[the Bethe-Salpeter equation for an X-ray absorption spectrum (on r²SCAN's bands)] LiAlSnS4 [Imma] (remark: at one of S's 2 sites): BSE absorption cross-section at the first S K-edge peak = 0.19 Mb
[the Bethe-Salpeter equation for an X-ray absorption spectrum (on r²SCAN's bands)] PrSmS3 [R-3]: BSE absorption cross-section at the first S K-edge peak = 0.22 Mb
[the Bethe-Salpeter equation for an X-ray absorption spectrum (on r²SCAN's bands)] Cu2GaAlS4 [I-4]: BSE absorption cross-section at the first S K-edge peak = 0.21 Mb
[the Bethe-Salpeter equation for an X-ray absorption spectrum (on r²SCAN's bands)] paraelectric SbSI [Pnma]: BSE absorption cross-section at the first S K-edge peak = 0.44 Mb
[the Bethe-Salpeter equation for an X-ray absorption spectrum (on r²SCAN's bands)] AgPS [Pnma]: BSE absorption cross-section at the first S K-edge peak = 0.26 Mb
[the Bethe-Salpeter equation for an X-ray absorption spectrum (on r²SCAN's bands)] CuGa2AsS2 [I-4m2]: BSE absorption cross-section at the first S K-edge peak = 0.24 Mb
[the Bethe-Salpeter equation for an X-ray absorption spectrum (on r²SCAN's bands)] NaTlS3 [Cm] (remark: at one of S's 2 sites): BSE absorption cross-section at the first S K-edge peak = 0.31 Mb
[the Bethe-Salpeter equation for an X-ray absorption spectrum (on r²SCAN's bands)] yttrium fluorosulfide [P63/mmc]: BSE absorption cross-section at the first S K-edge peak = 0.23 Mb
[the Bethe-Salpeter equation for an X-ray absorption spectrum (on r²SCAN's bands)] SrBi4S7 [Cm] (remark: at one of S's 7 sites): BSE absorption cross-section at the first S K-edge peak = 0.32 Mb
[the Bethe-Salpeter equation for an X-ray absorption spectrum (on r²SCAN's bands)] TlCuHfS3 [Cmcm] (remark: at one of S's 2 sites): BSE absorption cross-section at the first S K-edge peak = 0.17 Mb
[the Bethe-Salpeter equation for an X-ray absorption spectrum (on r²SCAN's bands)] Ag2Al2SeS3 [C2] (remark: at one of S's 2 sites): BSE absorption cross-section at the first S K-edge peak = 0.30 Mb
[the Bethe-Salpeter equation for an X-ray absorption spectrum (on r²SCAN's bands)] AgHg2GaS4 [I-42m]: BSE absorption cross-section at the first S K-edge peak = 0.24 Mb
[the Bethe-Salpeter equation for an X-ray absorption spectrum (on r²SCAN's bands)] HgZn2S3 [Fdd2], element: S, site: S2: BSE absorption cross-section at the first S K-edge peak = 0.23 Mb
[the Bethe-Salpeter equation for an X-ray absorption spectrum (on r²SCAN's bands)] As2S5 [Fdd2], element: S, site: S2: BSE absorption cross-section at the first S K-edge peak = 0.52 Mb
[the Bethe-Salpeter equation for an X-ray absorption spectrum (on r²SCAN's bands)] CdInAsS [R3m]: BSE absorption cross-section at the first S K-edge peak = 0.30 Mb
[the Bethe-Salpeter equation for an X-ray absorption spectrum (on r²SCAN's bands)] Cu3TaSe3S [R3m]: BSE absorption cross-section at the first S K-edge peak = 0.34 Mb
[the Bethe-Salpeter equation for an X-ray absorption spectrum (on r²SCAN's bands)] AgMg2AlS4 [Pmn21], element: S (remark: at one of S's 3 sites): BSE absorption cross-section at the first S K-edge peak = 0.28 Mb
[the Bethe-Salpeter equation for an X-ray absorption spectrum (on r²SCAN's bands)] GeSeS [I212121]: BSE absorption cross-section at the first S K-edge peak = 0.42 Mb
[the Bethe-Salpeter equation for an X-ray absorption spectrum (on r²SCAN's bands)] Sm3CuSiS7 [P63], element: S, site: S3 (remark: at one of S's 3 sites): BSE absorption cross-section at the first S K-edge peak = 0.23 Mb
[the Bethe-Salpeter equation for an X-ray absorption spectrum (on r²SCAN's bands)] YSI [Pmmn]: BSE absorption cross-section at the first S K-edge peak = 0.19 Mb